DFT results

Q: What does DFT (PBEsol) give for TiRhCuAl in P4mm?
A: The calculated band gap is 0.00 eV.